Q: What does ωB97M-V/SMD//B3LYP-D4 with 12 explicit outer waters give for [SnCl4]²⁻(aq) (seesaw geometry, singlet state) (remark: a species may have a lower form)?
A: The total outer-water charge (IAO) is -0.47 e.

Q: What does ωB97M-V/SMD//B3LYP-D4 with 12 explicit outer waters give for [VCl2(OH)(H2O)3]⁺ dissolved in water (octahedral, S = 1/2)?
A: The total outer-water charge (IAO) is 0.61 e.

Task: estimate the ωB97M-V/SMD//B3LYP-D4 with 12 explicit outer waters result for aqueous-phase [SnF3]− (trigonal pyramid, spin singlet).
Answer: total outer-water charge (IAO) -0.34 e

Q: What does ωB97M-V/SMD//B3LYP-D4 with 12 explicit outer waters give for the [Cu(C2H3N3)(H2O)5]2+ cation in aqueous media (octahedral, doublet, ligand bound by 1 ring N, protonated at ring N; ligand, in any protonation state: 1,2,4-triazole)?
A: The total outer-water charge (IAO) is 0.47 e.

Q: What does ωB97M-V/SMD//B3LYP-D4 with 12 explicit outer waters give for [Co(C2H8N2)(H2O)4]³⁺ in aqueous solution (octahedral, singlet, ligand bound by 2 amine N; ligand, in any protonation state: ethylenediamine)?
A: The total outer-water charge (IAO) is 0.71 e.

Task: estimate the ωB97M-V/SMD//B3LYP-D4 with 12 explicit outer waters result for aqueous [TiO(C3H2O4)(OH)2]²⁻ (square pyramidal, singlet, ligand bound by 2 carboxyl O; ligand, in any protonation state: malonate).
Answer: total outer-water charge (IAO) -0.57 e

Task: estimate the ωB97M-V/SMD//B3LYP-D4 with 12 explicit outer waters result for [AgCl(H2O)3] in water (tetrahedral geometry, singlet state).
Answer: total outer-water charge (IAO) 0.03 e

Q: What does ωB97M-V/SMD//B3LYP-D4 with 12 explicit outer waters give for the [Pt(C3H4N2)(H2O)3]2+ cation in aqueous media (square planar, singlet, ligand bound by 1 ring N, protonated at ring N; ligand, in any protonation state: pyrazole)?
A: The total outer-water charge (IAO) is 0.61 e.